Within GGA-PBEsol, Sr2Au4ZnGe3 (P-4m2) is found to have a density of states within about 0.4 eV of the Fermi level of 0.406 states/eV per atom.

Within OFR2, MgZr6Al (P4/mmm) is found to have a density of states within about 0.4 eV of the Fermi level of 0.957 states/eV per atom.

A neutral Se vacancy (site 7 of 7) in Hf4Se7Te (P3m1) (36-atom cell) was studied in HSE06+D3(BJ), where its density of states within about 0.4 eV of the Fermi level equals 0.232 states/eV per atom.

Cu(Pt) in Ta3Pt (Pm-3n) (1/8 substitution) was studied in HSE06, where its density of states within about 0.4 eV of the Fermi level equals 0.734 states/eV per atom.

Within GGA-PBEsol, LiCdTi2Al2Ga2 (Fmm2) is found to have a density of states within about 0.4 eV of the Fermi level of 0.384 states/eV per atom and an energy of mixing from CdTiAlGa and LiTiAlGa in the Pmm2 structure of 1.044 meV/atom.

Li(Zn) in MgTiZn2 (P4/mmm) (1/16 substitution) was studied in optB88-vdW, where its density of states within about 0.4 eV of the Fermi level equals 0.604 states/eV per atom.

Within r²SCAN, Ni2MoGe3 (Pmc21) is found to have a density of states within about 0.4 eV of the Fermi level of 0.298 states/eV per atom.

Ta3V3Si2Ge (P-6) was studied in LDA, where its density of states within about 0.4 eV of the Fermi level equals 0.959 states/eV per atom, its spin polarisation near the Fermi level equals -1.64 % and its largest spin moment on one atom equals 0.305 μB.

Au substituting for Mg (14-fold site) in BaMg6Al2 (P4/mmm) (2.08% Au) was studied in r²SCAN, where its density of states within about 0.4 eV of the Fermi level equals 0.409 states/eV per atom.

LaPd4Al3 (C2/m) was studied in GGA-PBEsol, where its density of states within about 0.4 eV of the Fermi level equals 0.485 states/eV per atom.

Within HSE06, neutral v(Rh) (site 1 of 3) in Ba2Rh5Ge4 (Fmmm) (33-atom supercell) is found to have a density of states within about 0.4 eV of the Fermi level of 0.333 states/eV per atom.

Within GGA-PBEsol, Hf6MnSn2 (P-62m) is found to have a density of states within about 0.4 eV of the Fermi level of 0.889 states/eV per atom.